Computed values

Task: estimate the ωB97X-D3(BJ) result for the entrance complex for the Al(C2H4)(C2H5)2 + H2 abstraction channel of the gas-phase H + Al(C2H5)3 reaction (doublet).
Answer: entropy with respect to the infinitely separated reactants (298 K, 1 bar) -81.4 J/(mol K), Al···H separation in the additional bonding contact between the reactants 1.60 Å, MBO(Al–H) for the additional bond between reactants 1 and 2 0.95, sum of Hirshfeld charges on the atoms of the first reactant 0.19 e and net spin population (α − β) on the first reactant moiety 0.98

Q: What does DFT (PBEsol) give for the arsenic–nitrogen complex (As_Ge–N_Ge) in diamond-cubic germanium in No. 227 (at the measured lattice, charge 0, C3v symmetry)?
A: The average distance between the defect N and its 3 neighbouring Ge atoms in a supercell of 64 lattice sites sampled at a single k-point is 1.948 Å.

Q: What does HSE06 hybrid DFT give for a Ga DB backed by three N atoms near the interface of SiO2 with the polar faces of Al0.25Ga0.75N (0.6 Å into the Al0.25Ga0.75N from interface 1, the metal face, (0001), of Al0.25Ga0.75N against SiO2, total charge 0, reaction: among the atoms of Ga• + H2S, a step that breaks Ga-O and S-H and forms Al-S, Ga-O and O-H) (remark: one path at one site in one model; a more direct path may be much lower; more than one step, with one saddle converged; not checked against measurements)?
A: The saddle-point energy relative to the neutral dangling bond and H2S at infinite separation is 1.11 eV.

Q: What does r2SCAN meta-GGA give for an H atom (neighbours Zn at 1.66 Å (which has 3 O), In at 1.88 Å (5 O); nearest O at 2.83 and 2.86 Å) at an O vacancy holding two H (charge 0; as two H on metals; the missing O was bonded to 1 In and 2 Zn; nearest metals Zn at 2.0 Å, In at 2.0 Å, Zn at 2.3 Å, In at 3.2 Å and Ga at 3.5 Å) in amorphous oxide with a metal composition of In:Ga:Zn = 3:1:2 (remark: such values missed their lab check, which had only other elements; a learned potential made the glass)?
A: The nuclear quadrupole coupling constant C_Q of ²H is 0.061 MHz and the electric field gradient asymmetry parameter is 0.39.

Q: What does optB88-vdW on rev-vdW-DF2 geometries give for an ordered monolayer of the phosphonic acid C11H23O3P (R-PO(OH)2 → RPO3H* + ½ H2, R = undec-10-enyl) on pristine Cu(100) (4.51 molecules per nm², 2 per cell) (remark: not checked against measurements; noisy by about 0.05 eV)?
A: The bare-surface work function Φ0 is 4.85 eV.

Q: What does r2SCAN meta-GGA give for an O atom (neighbours Ga at 1.85 Å (which has 4 O), In at 2.13 Å (6 O), In at 2.21 Å (4 O); 4.09 Å from the defect) at interstitial H (charge 0; as a hydroxyl; nearest metals Ga at 2.4 Å, Zn at 2.6 Å, In at 2.7 Å, Ga at 3.2 Å and Zn at 3.2 Å) in underdense amorphous InGaZnO4 of density 4.75 g/cm³ (remark: not checked against measurements; a learned potential made the glass; it may ionize in a larger cell)?
A: The isotropic component of the ¹⁷O hyperfine tensor is -54.2 MHz, the smallest-magnitude principal value of the ¹⁷O hyperfine tensor is -47.7 MHz, the intermediate-magnitude principal value of the ¹⁷O hyperfine tensor is -47.8 MHz and the largest-magnitude principal component of the oxygen-17 hyperfine interaction is -67.1 MHz.

Q: What does optB88-vdW on rev-vdW-DF2 geometries give for an ordered monolayer of the phosphonic acid C12H27O3P (R-PO(OH)2 → RPO3H* + H*, R = dodecyl, H* on a surface anion) on pristine (10-10) face of AlN (remark: not checked against measurements; a small difference, which magnifies errors; at one density or more, protons moved, so the layer isn't quite the equation's product; at one density or more, the molecules pull a cation off the surface, and may etch it)?
A: The reaction energy ΔEr per molecule inserted into the monolayer (from 3.24 to 4.32 molecules/nm², negative if downhill) is -4.6 eV.

Q: What does LAK on r2SCAN geometries give for an O atom (bonded to 3 In; 3.01 Å from the defect) at an O vacancy holding one H (charge -1; as H on metal; the missing O was bonded to 1 In, 2 Ga and 1 Zn; nearest metals Ga at 1.6 Å, Ga at 1.8 Å, Zn at 2.5 Å, In at 2.8 Å and Ga at 3.3 Å) in amorphous oxide with a metal composition of In:Ga:Zn = 2:3:1 (remark: such values missed their lab check; a learned potential made the glass; metals trap two of the electrons, and in HSE06 such forms are almost never as stable as charge +1)?
A: The ¹⁷O quadrupolar coupling constant C_Q is 4.84 MHz.

Q: What does r2SCAN meta-GGA give for an O atom (bonded to 1 In and 3 Zn; 3.21 Å from the defect) at an O vacancy holding one H (charge +1; as H on metal; the missing O was bonded to 4 Zn; nearest metals Zn at 1.9 Å, Zn at 2.0 Å, Zn at 2.2 Å, Zn at 2.3 Å and Zn at 2.7 Å) in amorphous In-Zn oxide (In:Zn = 1:5) (remark: such values missed their lab check; a learned potential made the glass; the sign means little, as η is near 1)?
A: The ¹⁷O quadrupolar coupling constant C_Q is 2.49 MHz and the electric field gradient asymmetry parameter is 0.93.

Q: What does rev-vdW-DF2 give for an ordered monolayer of the phosphonic acid C11H23O3P (R-PO(OH)2 → RPO3H* + H*, R = undec-10-enyl, H* on a surface anion) on clean (001) surface of monoclinic HfO2 (remark: this kind of calculation missed its lab check; at one density or more, includes a rearrangement of the surface; at one density or more, protons moved, so the layer isn't quite the equation's product)?
A: The molecular surface concentration (2.53 or 3.79, whichever has the lower energy per molecule) is 2.53 molecules/nm².

Q: What does r2SCAN meta-GGA give for Ti migration by the interstitial mechanism in TaN in P-62m?
A: The Q_Bader(Ti), lowest-energy state is 1.09 e, the local magnetic moment on Ti in the most stable configuration is 0 Bohr magnetons, the ground-state relaxation volume is 14.7 Å3, the shortest Ti–N interatomic distance in the most stable configuration is 2.22 Å and the shortest Ti–Ta interatomic distance in the most stable configuration is 2.33 Å.

Task: estimate the RPBE ΔSCF on r2SCAN+rVV10 geometries result for an O atom (in HO2; bonded to H and O, and to Ti of the surface; donating an H bond to N) of reacted O3 (split into HO2 (with H from the slab, on Ti) and O (on Ti)) on fully NH-covered TiN(111), with NH on the N sites that continue the bulk lattice (coverage 1.08 per nm²) (remark: its lab check passed, but had no case like this; an idealized termination; other products may be lower).
Answer: O 1s core-level binding energy relative to EF (calibrated against one experimental peak) 532.55 eV

Q: What does r2SCAN ΔSCF on r2SCAN+rVV10 geometries give for a surface Ir atom (bonded to 9 Ir, and to Cl and Nb of the adsorbate; 0.1 Å above the adsorbate-free surface's top heavy atom; one of 2 alike) beside intact adsorbed NbCl5 on bare Ir(111) (coverage 0.98 per nm²) (remark: its lab check passed, but had no case like this)?
A: The Ir 4f7/2 core-level binding energy relative to EF (calibrated against one experimental peak) is 60.56 eV, the Ir 4f7/2 binding energy shift relative to the substrate peak is -0.25 eV, the Ir 4f7/2 core-level shift excluding final-state screening, relative to the same line of the substrate is -0.30 eV and the ΔBE_final(Ir 4f7/2) vs. substrate peak is 0.05 eV.

Q: What does r2SCAN meta-GGA give for an O atom (bonded to 2 In and 1 Ga; 3.47 Å from the defect) at an O vacancy (charge 0; the missing O was bonded to 2 In and 1 Ga; nearest metals Ga at 1.6 Å, In at 1.7 Å, In at 2.7 Å, In at 2.9 Å and Ga at 3.4 Å) in amorphous indium-gallium oxide (1:2 In:Ga) (remark: not checked against measurements; a learned potential made the glass; with the core hole its sign may differ)?
A: The O 1s BE shift (initial state only) vs. mean O BE of the defect-free film is 0.04 eV and the O 1s binding energy shift in the initial-state approximation, relative to the same atom without the defect is -0.23 eV.

Q: What does r2SCAN ΔSCF on r2SCAN+rVV10 geometries give for a surface In atom (bonded to 5 O, and to N of the adsorbate; 1.1 Å below the adsorbate-free surface's top heavy atom) beside the adsorbed product of the step O-Sn(NMe2)3* + H2O → O-Sn(NMe2)2(OH)* + HNMe2 (earlier: Sn(NMe2)4 binds at O-H and loses NMe2 as HNMe2) on hydroxylated (111) surface of bixbyite-type In2O3 with a bridging OH coverage of 3.4 nm⁻² (coverage 0.56 per nm²) (remark: its lab check passed, but had no case like this; the product may have lower forms)?
A: The In 3d5/2 binding energy shift relative to the substrate peak is 0.09 eV, the In 3d5/2 core-level shift excluding final-state screening, relative to the same line of the substrate is 0.08 eV and the ΔBE_final(In 3d5/2) vs. substrate peak is 0.01 eV.

Q: What does r2SCAN+rVV10 with HSE06 band edges give for interstitial Cl in rock-salt PbSe in Fm-3m (remark: a lower state may be missing; this method missed its lab check)?
A: The lowest stable charge state is -1 e.